SevenNet-0 (machine-learned potential) predicts that CdHg4SSeTe3 (#8) has a transverse wave speed c_T in a polycrystalline solid of 1.109 km s⁻¹ and a θ_D^el of 115.8 K.
HSE06+D3(BJ) predicts that In2Al4Se3S3 (Cm) has a B_0 of 32 GPa.
HSE03 predicts that MnP-type PdSi (Pnma) (-3.6% biaxial strain in the (100) plane) has a lowest optical phonon frequency at Γ (imaginary shown as negative) of 96.81 1/cm.
PBEsol predicts that HfSn2 (Cmcm) (-0.75% biaxial strain in the (001) plane) has a near-Fermi-level density of states (DOS, window half-width ≈ 0.2 eV) of 0.369 states/eV per atom, a strain energy of 0.900 meV per atom and an avg. in-plane stress (+ = tension) of -0.942 GPa.
PBEsol gives BaCaSb2N2 (#115) a ħω_p (directional average) of 3.693 eV, an intraband plasma frequency ω_p (E ∥ ab) of 4.372 eV, a ρ_0λ averaged over transport directions of 20.15 10⁻¹⁶ Ω m² and a (ρλ)_ab of 14.64 10⁻¹⁶ Ω m².
GW (G0W0@PBE) predicts that the calcium lead bromide Ca2PbBr6 (#12) ((001) biaxial strain, ε = -1.2%) has a calculated energy gap of 5.0 eV.
PBEsol predicts that ZrGe2CuN (#123) has a near-Fermi-level density of states (DOS, window half-width ≈ 0.2 eV) of 0.312 states/eV per atom.
HSE06 gives InGaAl2Sb4 (Cm) a unit-cell edge length a of 14.67 Å, a b-axis length of 4.420 Å, a c-axis lattice parameter of 7.661 Å, a mass density of 4.924 g/cm3, an average nearest-neighbor distance ⟨d_NN⟩ of 2.680 Å and a lattice parameter β (conventional cell) of 100.0 °.
HSE03 predicts that In4NP2Sb (#115) has a single-crystal elastic constant C33 of 89.00 GPa, a single-crystal elastic constant C44 of 37.94 GPa, a Poisson's ratio (Voigt–Reuss–Hill average) of 0.304, a H_V (empirical estimate) of 4.778 GPa, a longitudinal wave speed c_L in a polycrystal of 4.515 km s⁻¹ and a transverse wave speed c_T in a polycrystalline solid of 2.394 km s⁻¹.
PBEsol predicts that Cs2NaMoF6 (Fm-3m) has a mean atomic volume of 17 A^3/atom.
HSE06 predicts that InAl2GaP2Bi2 (#38) has a formation energy from the elements of -0.2 eV/atom.
r2SCAN predicts that the indium gallium aluminum nitride InGa6AlN8 (#111) has a formation energy from the elements of -0.7 eV/atom.
r2SCAN gives intermetallic Zr4RuCu (#65) ((100) in-plane biaxial strain of +1%, no out-of-plane cell relaxation) (remark: without LO-TO splitting) a highest Γ-point phonon frequency of 222 1/cm.
MACE-MPA-0 (machine-learned potential) predicts that InGaBP3 (#156) ((0001) biaxial strain, ε = -0.5%) has a strain energy of 0.401 meV per atom and an avg. in-plane stress (+ = tension) of -0.649 GPa.
HSE06 predicts that In3GaP3As (#38) ((001) in-plane biaxial strain of +3%, no out-of-plane cell relaxation) has an average nearest-neighbor distance ⟨d_NN⟩ of 2.523 Å, a minimum first-shell distance around Ga of 2.448 Å and a d_max from Ga to its first coordination shell of 2.556 Å.
PBEsol predicts that Ge3Si (#115) (pressurized to 2 GPa) has a m_h* (harmonic average over directions) of 0.101 m0.
r2SCAN gives intermetallic TaFePtPd (#119) a mass density of 15.11 g/cm3, an average nearest-neighbor distance ⟨d_NN⟩ of 2.727 Å, a unit-cell edge length a of 3.856 Å, a c-axis lattice parameter of 7.958 Å and an average nearest-neighbor distance at the 12-coordinate Ta site of 2.756 Å.
HSE06 predicts that the hafnium vanadium nitride HfV3N4 (#25) has a near-Fermi-level density of states (DOS, window half-width ≈ 0.2 eV) of 0.356 states/eV per atom.
PBEsol gives intermetallic ReRh2 (#63) a near-Fermi-level density of states (DOS, window half-width ≈ 0.2 eV) of 0.629 states/eV per atom, a Voigt–Reuss–Hill shear modulus of 175.8 GPa, a VRH Young's modulus of 450.7 GPa, a Poisson's ratio (Voigt–Reuss–Hill average) of 0.282, a longitudinal wave speed c_L in a polycrystal of 6.046 km s⁻¹ and a transverse wave speed c_T in a polycrystalline solid of 3.333 km s⁻¹.
LDA predicts that intermetallic Ti2AgCu (#99) has a formation energy from the elements of -0.1 eV/atom.
r2SCAN+D3(BJ)-ATM gives Na2LaSbTe4 (#10) a calculated energy gap of 1.1 eV.
optPBE-vdW gives intermetallic BaZnGa2Al (#119) a mean atomic volume of 23 A^3/atom.
HSE06 predicts that the indium chromium nickel oxide In3CrNi2O6 (#12) has a formation energy from the elements of -1.2 eV/atom.
MN15 gives W3MoS7O (#6) a calculated energy gap of 2.5 eV.